[r²SCAN] bixbyite In2O3, substitutional chlorine on the oxygen site, charge +1: off-centre shift of chlorine relative to the lattice site = 0.32 Å
[r²SCAN] cubic diamond (C), substitutional chlorine atom, charge +1: off-centre shift of chlorine relative to the lattice site = 0.33 Å